{"formula": "Rh3BeCd", "sg": "Pm-3m", "xc": "r2SCAN", "density [g/cm³]": 9.98, "energy above competing phases [meV/atom]": 368, "cohesive energy [eV/atom]": 4.18, "states at Fermi level [per eV per atom]": 0.69}